Simulation summary

formula & symmetry & system & method & remark & top zone-centre optical mode [cm^-1] \\
\hline
molybdenum(IV) telluride (MoTe$_2$) & - & free-standing 2D crystal, under an in-plane biaxial strain of -1% & DFT (LDA) & without LO-TO splitting & 297 \\
InScLi$_2$O$_4$ & I$\bar{4}$m2 & - & DFT (r2SCAN) & without LO-TO splitting & 589 \\